DFT results

According to DD-PBE0 on HSE06 geometries, the (Mg$_\text{Ga}$–Cl$_\text{O}$) defect complex in monoclinic Ga$_2$O$_3$ (charge +1, spin 1/2, on the O site with 3 Ga at a mean 1.91 Å and the Ga site with 6 O at a mean 2.00 Å, about C1 symmetry, nucleus: O with 3 Ga at 1.84 to 1.95 Å, 3.08 Å from the atom with the most spin) has a ¹⁷O hyperfine coupling (A$_{xx}$ + A$_{yy}$ + A$_{zz}$)/3 of -3.23 MHz, an anisotropic ¹⁷O hyperfine coupling constant b (A∥ = a + 2b) of -3.31 MHz, an oxygen-17 quadrupole coupling constant (QCC) of 4.70 MHz and a N↑ − N↓ in the atom's Voronoi cell of 0.017 electrons.